formula & system & theory & remark & result \\
\hline
rearranged form of amorphous InGaZnO4 with OH, after adsorbing 3.4 HF per nm² & removal of one surface atom as GaF3(g), 1.16 nm² cell & rev-vdW-DF2//r²SCAN+rVV10 & not checked against measurements; a rebuilt layer, which a real surface needn't reach; an upper bound; one patch of a glass that a learned potential made & ΔE$_{rem}$ (minimum over sites found, any ligands supplied by the surface) 4.06 eV \\
reaction Mo(C6H6)* + O* → Mo* + cyclo[CH(O)CHCHCHCHCH]* on Mo(110) & - & optB88-vdW//rev-vdW-DF2 & this method puts whole depositions too far uphill & surface reaction energy ΔE, each adsorbate in its own cell 1.87 eV \\
a-Al$_{2}$O$_{3}$ with an OH site density of 7.2 sites/nm² & reaction C4H12NOSi* + H2O → C4H13NOSi + OH* at a full inhibitor layer of bis(dimethylamino)dimethylsilane (bound by SiMe2(NMe2)2 + H* → SiC4H12N* + C2H7N; 1.8 per nm²), 1.11 nm² cell, gas at 10 Pa & transition-state theory on optB88-vdW//r²SCAN+rVV10 & r2SCAN+rVV10 missed its lab check on layers' densities and losses; one patch of a glass that a learned potential made; the slab has a lower form & Arrhenius activation energy of the reaction from the adsorbed state at 250 °C 1.10 eV; log10 of the forward rate constant from the adsorbed state (s⁻¹) at 250 °C 2.3; log10(k$_{rev}$/s⁻¹) at 250 °C 13.0; log10 γ (γ = reaction probability per collision) at 250 °C -8.5 \\
diamond cubic Si & substitutional vanadium, net spin 1 μB at charge 0 and 2 μB at charge -1 & r²SCAN & the spin is unsure & ΔQ (0/-1) 0.62 amu^½ Å; maximum displacement of any atom between the q = 0 and q = -1 geometries 0.03 Å \\
anatase TiO2 with 4 Al for Ti and 4 Sb for Ti in 8 formula units & lowest arrangement found, stress-free, space group P2/c, the ideal anatase cell's axes a ≤ b, single domain at 0 K and fixed strain & GGA-PBEsol & the same calculation in r2SCAN+rVV10 missed its lab check & secant permittivity along b between ±1 MV/cm 9.79; induced dipole moment per unit volume along b in a 1 MV/cm field 0.78 μC cm⁻²; dielectric energy density at an applied field of 1 MV/cm in the b direction 0.39 J/cm³ \\
a-SiO$_{2}$ with an OH site density of 4.1 sites/nm² & reaction O-H* + MoO2Cl2 → O-MoO2Cl* + HCl at a full inhibitor layer of acetic acid (bound by AcOH + OH* → C2H3O2* + H2O; 3.4 per nm²), less one molecule per cell,, 1.45 nm² cell & rev-vdW-DF2//r²SCAN+rVV10 & not checked against measurements; one patch of a glass that a learned potential made; the separated products may be too high; the slab has a lower form & reaction energy to the fully separated products, referenced to the separated reactants 0.13 eV \\
gaseous AlCl(OMe)⁺ & singlet, cation of: chloro(methoxo)aluminium & ωB97X-D3(BJ) & - & distance between Al and Cl 1.998 Å; distance between Al and O 1.586 Å; Cl–Al–O angle 180 degrees \\
wurtzite Zn0.67Mg0.33O with Sr on 4.17% of the cation sites & stress-free, one quasi-random Zn30Mg16Sr2O48 cell & GGA-PBEsol & not checked against measurements & piezoelectric coupling coefficient k$_{t}$^2 13.0 % \\